DFT results

formula	system	method	remark	infrared intensity gained (per cell, as that of one line of the same height) [km/mol]
SiO2(101) (α-cristobalite, 4.9 single silanols/nm²)	gain peak (mostly the O-H stretch of hydrogen-bonded OH bonded to Si) in the infrared difference spectrum (after less before, reacting groups only, field normal to the surface, 20 cm-1 line width) of the step O-HfCl3* + MeNH2 → O-HfCl2(NHMe)* + HCl (earlier: HfCl4 binds at O-H and loses Cl as HCl), cell covering 1.6 square nanometres	r2SCAN+rVV10	not checked against measurements; the product may have lower forms	300